Computed values

monoclinic Pt$_{2}$SnTaTe$_{8}$ (P2/m), ε$_{biax}$ = +1.5% in the (001) plane / r²SCAN+D3(BJ) / lattice constant a: 5.987 Å / lattice constant b: 8.327 Å / lattice constant c: 6.829 Å / density: 8.344 g/cm³ / mean distance to the nearest neighbour: 2.756 Å / shortest distance from Sn to its first shell of neighbours: 2.938 Å
orthorhombic ordered Hf$_{0.25}$Zr$_{0.5}$Ti$_{0.25}$N (Pmm2), ε$_{biax}$ = +1.5% in the (001) plane / DFT (r2SCAN) / lattice constant a: 3.222 Å / lattice constant b: 4.569 Å / lattice constant c: 6.294 Å / density: 8.329 g/cm³ / mean distance to the nearest neighbour: 2.225 Å / shortest distance from Ti to its first shell of neighbours: 2.191 Å
monoclinic CaCd$_{4}$Sb$_{4}$Zr (P2/m), ε$_{biax}$ = -1.5% in the (001) plane / PET-OMAD-S (machine-learned potential) (remark: doubtful: it relaxed to a cell whose proportions differ from the given one's by over 8%) / volume: 26.3 Å³ per atom
orthorhombic AlGa$_{2}$Mn$_{2}$ (Cmmm) / DFT-PBEsol / net magnetic moment: 1.01 μB per atom
monoclinic B$_{2}$N$_{4}$ScY (P2/m) / PET-OMat-S (machine-learned potential) / formation energy: -0.36 eV per atom
monoclinic CdMg$_{10}$Tl (C2) / DFT-PBE / volume: 22.8 Å³ per atom
GaInAlN3 (Imm2) / DFT-PBEsol / density: 6.886 g/cm³ / mean distance to the nearest neighbour: 2.072 Å / lattice constant a: 3.038 Å / lattice constant b: 4.367 Å / lattice constant c: 9.217 Å / mean distance from the Ga site to its 6 nearest neighbours: 2.158 Å
trigonal AlGaN$_{3}$Sc (P3m1) / hybrid DFT (HSE06) / calculated smallest direct gap: 3.731 eV